rev-vdW-DF2 gives In2Ga2AsSb3 (Pmm2) (+1% biaxial strain in the (100) plane) an elastic strain energy of 1.446 meV/atom and a mean in-plane stress (negative in compression) of 0.803 GPa.
r2SCAN gives CdAs2 (I4122) (-2.4% uniaxial strain along [110]) an elastic strain energy of 3.430 meV/atom and a σ (uniaxial, tension positive) of -1.666 GPa.
optB88-vdW gives δ-HfN (+5.4% shear deformation between [110] and [001]) (remark: doubtful) an elastic strain energy of 12.13 meV/atom.
r2SCAN gives N1 O1 Sb1 (Cc, #9) (biaxially strained by +0.5% in the (001) plane) an elastic strain energy of 0.088 meV/atom and a mean in-plane stress (negative in compression) of 0.149 GPa.
BEEF-vdW gives H1 K1 S1 (P2$_{1}$/m, #11) (+2.4% biaxial strain parallel to (001), zero out-of-plane strain) an elastic strain energy of 2.514 meV/atom and a mean in-plane stress (negative in compression) of 0.750 GPa.
r2SCAN gives Hg2 Mg2 Se3 Te1 (R3m, #160) (biaxially strained by -2% in the (11-20) plane) an elastic strain energy of 5.165 meV/atom and a mean in-plane stress (negative in compression) of -1.394 GPa.
r2SCAN gives anticotunnite Li$_{2}$O (biaxially strained by -1.2% in the (001) plane) an elastic strain energy of 1.365 meV/atom and a mean in-plane stress (negative in compression) of -2.462 GPa.
PBEsol predicts that Hg3In3As2PSe3 (Cm) (+3% biaxial strain in the (010) plane) has an elastic strain energy of 14.74 meV/atom and a mean in-plane stress (negative in compression) of 2.798 GPa.
rMS-RPBEl predicts that Mg4 S1 Te3 (Cm, #8) (biaxially strained by -2% in the (001) plane) has an elastic strain energy of 4.101 meV/atom and a mean in-plane stress (negative in compression) of -1.037 GPa.
SG4 predicts that Be3 Se1 Te4 Zn2 (R3m, #160) ([11-20] axis strained uniaxially by -2.25%) has an elastic strain energy of 3.393 meV/atom and a σ (uniaxial, tension positive) of -2.071 GPa.
r2SCAN gives Al4P3As (I-42m) (+2.4% uniaxial strain along [001], other dimensions held) an elastic strain energy of 4.951 meV/atom and a σ (uniaxial, tension positive) of 3.134 GPa.
LDA gives Al2BP3 (Imm2) (+1.5% biaxial strain in the (001) plane) an elastic strain energy of 4.068 meV/atom and a mean in-plane stress (negative in compression) of 2.565 GPa.
PBEsol gives MgAl2O4 spinel (Fd-3m) (+2% uniaxial strain along [110]) an elastic strain energy of 2.979 meV/atom and a σ (uniaxial, tension positive) of 4.964 GPa.
r2SCAN predicts that scheelite CaWO$_{4}$ (+2.25% shear deformation between [110] and [001]) has an elastic strain energy of 0.699 meV/atom and a τ of 0.766 GPa.
SevenNet-0 (machine-learned potential) gives Au1 Pt5 (P4/mmm, #123) (+2.4% biaxial strain parallel to (001), zero out-of-plane strain) an elastic strain energy of 24.72 meV/atom and a mean in-plane stress (negative in compression) of 9.567 GPa.
PET-MAD-S 1.6+D3(BJ) (machine-learned potential) predicts that Cl2 F2 La2 Se1 (R-3m, #166) ([1-100] axis strained uniaxially by -1.2%) has an elastic strain energy of 0.890 meV/atom and a σ (uniaxial, tension positive) of -1.123 GPa.
PET-OMAD-S+D3(BJ) (machine-learned potential) predicts that Ca4Si2Se7S (Pm) (+1.6% biaxial strain in the (100) plane) has an elastic strain energy of 2.707 meV/atom and a mean in-plane stress (negative in compression) of 1.140 GPa.
PET-OMAD-S (machine-learned potential) gives Br2 Cl4 Cs2 Hf1 (C2/m, #12) (biaxially strained by +3% in the (100) plane) an elastic strain energy of 2.883 meV/atom and a mean in-plane stress (negative in compression) of 0.396 GPa.
PET-MAD-S 1.6 (machine-learned potential) predicts that Ag1 La1 Li2 P2 (P-3m1, #164) ([0001] axis strained uniaxially by +1.5%) has an elastic strain energy of 1.352 meV/atom and a σ (uniaxial, tension positive) of 1.566 GPa.
PBEsol predicts that Al2 B2 Ga1 P5 (Cm, #8) ([010] axis strained uniaxially by +3%) has an elastic strain energy of 7.571 meV/atom and a σ (uniaxial, tension positive) of 4.814 GPa.
PET-OMAD-S (machine-learned potential) predicts that wurtzite ZnS (P6$_{3}$mc, #186) (biaxially strained by +2% in the (10-10) plane) has an elastic strain energy of 6.482 meV/atom and a mean in-plane stress (negative in compression) of 2.655 GPa.
optB88-vdW predicts that 9R-BaRuO3 (R-3m) (-3.6% uniaxial strain along [11-20]) has an elastic strain energy of 8.927 meV/atom and a σ (uniaxial, tension positive) of -5.578 GPa.
PET-OMAD-S (machine-learned potential) predicts that wurtzite ZnO (P63mc) (-3% biaxial strain in the (10-10) plane) has an elastic strain energy of 11.72 meV/atom and a mean in-plane stress (negative in compression) of -5.182 GPa.
MS0 gives Al3 As1 Sb2 (P3m1, #156) (biaxially strained by -0.8% in the (0001) plane) an elastic strain energy of 1.506 meV/atom and a mean in-plane stress (negative in compression) of -1.114 GPa.
BLYP+D3(BJ) gives Cu1 F3 (P6$_{3}$22, #182) (biaxially strained by -2% in the (10-10) plane) an elastic strain energy of 3.459 meV/atom and a mean in-plane stress (negative in compression) of -2.528 GPa.
PBEsol+D3(BJ) gives MgCdS2 (R3m) (-1.5% biaxial strain in the (0001) plane) an elastic strain energy of 3.111 meV/atom and a mean in-plane stress (negative in compression) of -1.466 GPa.
r2SCAN gives F2 Se1 Te1 Y2 (C2/m, #12) (biaxially strained by -0.5% in the (010) plane) an elastic strain energy of 0.500 meV/atom and a mean in-plane stress (negative in compression) of -0.701 GPa.
r2SCAN predicts that Si7 Sn1 (P-4m2, #115) (+1% biaxial strain parallel to (001), zero out-of-plane strain) has an elastic strain energy of 2.727 meV/atom and a mean in-plane stress (negative in compression) of 1.975 GPa.
PET-OMat-S (machine-learned potential) predicts that LaNiO2 (P4/mmm) (-2.4% biaxial strain in the (001) plane) has an elastic strain energy of 18.49 meV/atom and a mean in-plane stress (negative in compression) of -9.504 GPa.
MACE-MPA-0 (machine-learned potential) predicts that Cl6 Ge1 Rb1 Sc1 (P312, #149) (-2.25% biaxial strain parallel to (10-10), zero out-of-plane strain) has an elastic strain energy of 3.192 meV/atom and a mean in-plane stress (negative in compression) of -0.729 GPa.
LDA gives Ag1 H1 S1 (Aem2, #39) (+1.5% biaxial strain parallel to (100), zero out-of-plane strain) (remark: doubtful: it relaxed to a cell whose proportions differ from the given one's by over 8%) an elastic strain energy of 1.380 meV/atom and a mean in-plane stress (negative in compression) of 1.043 GPa.
vdW-DF3-opt2 gives Cu2CdGeSe3Te (Cm) (+0.5% uniaxial strain along [010]) an elastic strain energy of 0.074 meV/atom and a σ (uniaxial, tension positive) of 0.284 GPa.